First-principles data

r²SCAN predicts that the (010) calcium magnesium silicide surface (Pnma, orthorhombic) (film thickness 6.6 Å) (remark: doubtful: it includes the strain energy of another functional's geometry) has an E_surf of 1.12 J/m2. r²SCAN predicts that the neutral point defect V(Bi) in bismuth oxyselenide (I4/mmm, tetragonal) (cell size N_atoms = 25) (remark: doubtful) has a total spin magnetic moment of the cell of 3 μ_B and a largest local spin magnetic moment μ_spin of 0.330 μ_B. GGA-PBEsol gives a (0001) surface slab of cerous oxide (roughly 12 angstroms thick) an a of 3.789 Å, an average nearest-neighbour interatomic distance of 2.356 Å and a vertical distance between the top and bottom atoms of 10.17 Å. r²SCAN gives the (100) B2 Te5 surface (I4/m, tetragonal) (film thickness 11.5 Å) a conduction band minimum below the vacuum level of 4.49 eV.